DFT results

With GGA-PBEsol, we obtain for Hg2Al3GaSe4Te4 (C2) a hole conductivity effective mass (directional harmonic mean) of 0.226 m0 and an alloy formation enthalpy from the C2 parent compounds HgGa2Se2Te2 and HgAl2Se2Te2 of 0.037 meV/atom.
Calculations on Ca2Pt2SiGe (P21) with HSE yield a mean atomic volume of 22 Å³ per atom.